formula, symmetry, functional, remark, MLIP energy of adjacent coadsorbed NH₃ fragments (MLIP-relaxed structures) [eV]
(001) La₄ON surface, P4/nmm, "PET-MAD, on structures that it relaxed and DFT didn't", "on the LaO side of (001), N next to La, H to O", 0.25